formula  symmetry  functional  volume [Å^3/atom]
rhombohedral Sn2ScLiO6  R3  DFT-r2SCAN  11.5